Simulation summary

Task: estimate the DFT (PBE) result for Zr2Mn3Sn in R-3m.
Answer: ρ_calc 7.67 g cm⁻³, energy above the convex hull of competing phases 139 meV per atom, crystal binding energy relative to isolated atoms 4.70 eV atom⁻¹ and DOS at the Fermi level 0.90 per eV per atom

Task: estimate the DFT (PBE) result for Cs₂LaReO₆ in Fm3̄m.
Answer: net magnetic moment μ 0.00 μ_B/atom

Q: What does DFT (r2SCAN) give for LuNi₂B₂ in I4/mmm?
A: The maximum local magnetic moment is 0.14 μ_B, the volume magnetization μ0M is 0.07 T, the abs(P(EF)) is 19 % and the energy change from FM to the most stable non-FM ordering is 1 meV per magnetic atom.

Q: What does DFT (r2SCAN) give for Ho₅In₃ in Pbam (no spin)?
A: The atomic volume is 27.8 Å³/atom.

Task: estimate the DFT (r2SCAN) result for LuCmO₃ in Pnma.
Answer: atomic volume 14.1 Å³/atom

Q: What does DFT (r2SCAN) give for PtGeTe in P213?
A: The theoretical Eg^dir is 0.73 eV.

Task: estimate the DFT (r2SCAN) result for U₃Cu₄Ge₄ in Immm.
Answer: energy liberated by reaction with solid H2O 2.95 eV per molecule

Q: What does DFT (r2SCAN) give for YSc₂ZrN₄ in I4/mmm?
A: The rigidity modulus is 162 GPa and the elastic modulus is 387 GPa.

Q: What does DFT (r2SCAN) give for α-PbSnF₄ in P4/nmm?
A: The atomic volume is 16.2 Å³/atom.

Task: estimate the DFT (r2SCAN) result for Li6LuP3 in P-3m1.
Answer: enthalpy of formation -0.90 eV atom⁻¹

Q: What does DFT (PBE) give for KCuMnS₂ in Cmmm?
A: The net magnetic moment μ is 0.00 μ_B/atom.

Task: estimate the DFT (r2SCAN) result for ThCo₃Ni₂ in Cmmm.
Answer: ρ_calc 10.31 g cm⁻³, energy above the convex hull of competing phases 47 meV per atom, crystal binding energy relative to isolated atoms 5.06 eV atom⁻¹ and DOS at the Fermi level 0.80 per eV per atom

Q: What does DFT (r2SCAN) give for La₄Cu₃RhO₁₂ in P1̄?
A: The maximum local magnetic moment is 0.77 μ_B, the volume magnetization μ0M is 0.10 T and the abs(P(EF)) is 99 %.

Q: What does hybrid DFT (HSE06) give for TlYSe₂ in R3̄m?
A: The theoretical band-gap energy is 1.80 eV.

Task: estimate the DFT (PBE) result for calcite-type CrBO₃.
Answer: ρ_calc 4.16 g cm⁻³, energy above the convex hull of competing phases 8 meV per atom and crystal binding energy relative to isolated atoms 6.11 eV atom⁻¹

Q: What does r²SCAN+rVV10 give for Ba₃Ca₃TlBi₂ in P6̄2m?
A: The atomic volume is 38.1 Å³/atom.